Calculations on orthorhombic Ge2 La1 Na1 (space group No. 63) with DFT-PBE yield a ΔHf of -0.4 eV/atom.
Calculations on monoclinic Au1 I1 Te1 (space group No. 14) with r2SCAN+rVV10 yield a theoretical density of 7.62 g/cm³, an energy above the convex hull of competing phases of -28 meV/atom and an energy of cohesion of 2.72 eV/atom.